Simulation summary

[HSE06] wurtzite AlN, oxygen-vacancy pair (ON–VN), charge +1, spin 1/2, about Cs symmetry, nucleus: Al with 2 N at 1.88 Å and 1 O at 1.99 Å, with the most spin (remark: the isotropic part lacks core polarization): isotropic ²⁷Al HFCC = 410 MHz, ²⁷Al dipolar hyperfine coupling b (A_∥ = a_iso + 2b) = 20.5 MHz
[PBEsol on HSE06 geometries] theta-Al2O3, aluminum–oxygen divacancy (VAl–VO), charge +1, spin 1, on the Al site with 4 O at a mean 1.77 Å and the O site with 3 Al at a mean 1.83 Å, about C1 symmetry, nucleus: Al with 6 O at 1.85 to 1.99 Å, 1.89 Å from the atom with the most spin, mean of 2 alike (remark: the isotropic part lacks core polarization): isotropic ²⁷Al HFCC = -11.7 MHz, ²⁷Al dipolar hyperfine coupling b (A_∥ = a_iso + 2b) = 0.50 MHz